HSE06 hybrid DFT run on O-vacancy defect with H and F added, near the a-SiO2/a-InGaZnO4 heterointerface, 5.6 Å into the amorphous SiO2 from interface 1 (remark: one site in one model; a lower state of another sort isn't counted; not checked against measurements) finished: binding energy (positive if bound) relative to free H and F atoms, charge +2 before and after = 7.92 eV, binding energy (positive if bound) relative to free H and F atoms, Fermi level at the VBM of amorphous InGaZnO4 = 7.92 eV, binding energy relative to a free H atom and a free F atom (positive if bound), Fermi level at mid-gap of amorphous InGaZnO4 = 7.92 eV, binding energy w.r.t. gas-phase H and F atoms, one of each (positive when bound), Fermi level at the conduction band edge of a-InGaZnO4 = 7.92 eV
r2SCAN meta-GGA run on O vacancy with added H and F near the interface of orthorhombic Hf0.5Zr0.5O2(100) on amorphous SiO2, 0.7 Å into the orthorhombic Hf0.5Zr0.5O2 from interface 1 (remark: one site in one model; a lower state of another sort isn't counted; not checked against measurements) finished: binding energy (positive if bound) relative to free H and F atoms, charge +2 before and after = 8.44 eV, binding energy (positive if bound) relative to a free H atom and a free F atom (Fermi level at the VBM of orthorhombic Hf0.5Zr0.5O2) = 8.44 eV, binding energy (positive if bound) relative to a free H atom and a free F atom (Fermi level at mid-gap of orthorhombic Hf0.5Zr0.5O2) = 8.44 eV
HSE06 hybrid DFT run on an O vacancy with added H and F near the interface of SiO2 on the polar faces of 4H-SiC, 0.9 Å into the amorphous SiO2 from interface 1, the Si face, (0001), of 4H-SiC against SiO2 (remark: one site in one model; not checked against measurements) finished: binding energy (positive if bound) relative to free H and F atoms, charge +2 before and after = 8.59 eV, binding energy (positive if bound) relative to free H and F atoms, charge +1 before and after = 7.23 eV, binding energy (positive if bound) relative to a free H atom and a free F atom (Fermi level at the VBM of 4H-SiC) = 8.59 eV